{"compound": "Al₃Sc (L12, Cu3Au structure type), Σ5 (310)[001] symmetric tilt GB, Ni on Al site", "system": "substituting for Al 1.9 Å from the boundary plane, one solute atom per 1.06 nm²", "method": "r2SCAN", "remark": "not checked against measurements", "ΔE_seg from a substitutional site in bulk Al₃Sc (negative = attractive) [eV]": -0.34}
{"compound": "Al-site Cu at the commensurate Al₃Sc(111)/TaN(0001) heterointerface, with TaN in the WC structure type and N-terminated", "system": "one solute atom per 0.87 nm², matched at 1:4 surface cells, rotated by 0°, TaN strained by -1.6% and -1.6%", "method": "r2SCAN", "remark": "not checked against measurements; an idealized interface, with no sites tried inside the TaN", "segregation energy at the most stable site, relative to a substitutional site in bulk Al₃Sc (negative = favorable segregation) [eV]": 0.08}
{"compound": "ruthenium substituted for scandium at the coincidence-site-lattice (CSL) interface of Al₃Sc(111) and Ti(0001)", "system": "one solute atom per 0.87 nm², matched at 1:4 surface cells, rotated by 0°, Ti strained by -1.6% and -1.6%", "method": "r2SCAN", "remark": "not checked against measurements; an idealized interface, with no sites tried inside the Ti", "segregation energy at the most stable site, relative to a substitutional site in bulk Al₃Sc (negative = favorable segregation) [eV]": -1.51}